Calculated properties

FeZnSe2 (space group P-4m2) was studied in r2SCAN+rVV10 (remark: not the ground state), where its net spin moment equals 1.0 μB/atom.
Within rSCAN, Co4N (space group Pm-3m) (+2% uniaxial strain along [111]) is found to have a net spin moment of 1.3 μB/atom.
Within SCAN, hexagonal SnMn3 is found to have a net spin moment of 2.8 μB/atom.
Cu2BeMgF8 (space group P-1) was studied in MS2, where its net spin moment equals 0.2 μB/atom.
AlNiF6 (space group C2/m) was studied in r2SCAN+rVV10, where its net spin moment equals 0.1 μB/atom.
Within r2SCAN, KGdTe2 (space group R-3m) is found to have a net spin moment of 1.8 μB/atom.
InZnAgMn (space group P4mm) (-2.25% uniaxial strain along [110], other dimensions held) was studied in r2SCAN, where its net spin moment equals 0.9 μB/atom.
ZnFeMn2 (space group P4/mmm) was studied in WC, where its net spin moment equals 1.5 μB/atom.
Within r2SCANh, CuAcSO6 (space group P312) is found to have a net spin moment of 0.2 μB/atom.
Within HSE06, SnNi8 (space group I4/mmm) (-3% biaxial strain in the (001) plane) is found to have a net spin moment of 0.6 μB/atom.
Within mBEEF, Ni2Gd2GeSi (space group P-6m2) is found to have a net spin moment of 2.5 μB/atom.
Ni2AuAg (space group Fm-3m) was studied in rSCAN, where its net spin moment equals 0.2 μB/atom.
FeAlSr6O2 (space group Fm-3m) (-1% uniaxial strain along [111]) was studied in PBEsol, where its net spin moment equals 0.2 μB/atom.
WMoSc2Mg2O8 (space group C2/m) (-0.75% uniaxial strain along [010]) was studied in HSE06 (remark: not the ground state), where its net spin moment equals 0.0 μB/atom.
Within r2SCAN+rVV10, FeNiSe2 (space group P-4m2) (remark: not the ground state) is found to have a net spin moment of 0.8 μB/atom.
Y2RuCo3 (space group R-3m) was studied in LDA, where its net spin moment equals 0.3 μB/atom.
EuFCl (space group P4/nmm) was studied in r2SCAN, where its net spin moment equals 2.3 μB/atom.
SbCrF6 (space group R-3) was studied in r2SCAN, where its net spin moment equals 0.4 μB/atom.
CdEu4STe4 (space group R3m) was studied in HSE06, where its net spin moment equals 2.8 μB/atom.
Within LDA, Co5Pd (space group P-3m1) (at 10 GPa) is found to have a net spin moment of 1.4 μB/atom.
Within LDA, BiTiTe2 (space group P-6m2) is found to have a net spin moment of 0.0 μB/atom.
Within LAK, Ag2FeBr4 (space group Cmmm) is found to have a net spin moment of 0.6 μB/atom.
FeRbF6 (space group R-3m) (on the lattice of RbRuF6) was studied in HSE06, where its net spin moment equals 0.4 μB/atom.
Within optPBE-vdW, Fe3Pt2Ni (space group P4/mmm) is found to have a net spin moment of 1.6 μB/atom.